compound; space group; system; functional; density of states within about 0.4 eV of the Fermi level [states/eV per atom]
TaVW4; P4/mmm; neutral Ta_V center, supercell of 24 atoms; DFT (r2SCAN); 0.457
Hf3IrAl3Si2; P31m; -; DFT-LDA; 0.580
TiNb; I4/mmm; neutral Ti_Nb center (site 2 of 2), supercell of 32 atoms; DFT (PBEsol); 1.615
Ti2MoAlC2; P63mc; neutral Al-on-Ti antisite (3-fold site), 48-atom cell; r2SCAN+SOC; 0.335